Calculated properties

When tetragonal LaMnTe4 [#129] (double counting: fixed, kelvin: 600, wavelength: 633) is calculated with r2SCAN+DMFT at 600 K with no U on the anions and a fixed double counting, paramagnetic, from the conductivity under 0.5 eV, the plasma energy from the DMFT conductivity integrated up to 0.5 eV is 4.54 eV.
When tetragonal As4CsFe4Na [#123] (double counting: fixed, kelvin: 600, wavelength: 633) is calculated with r2SCAN+DMFT at 600 K with no U on the anions and a fixed double counting, paramagnetic, from the conductivity under 0.5 eV, the plasma energy from the DMFT conductivity integrated up to 0.5 eV is 2.43 eV.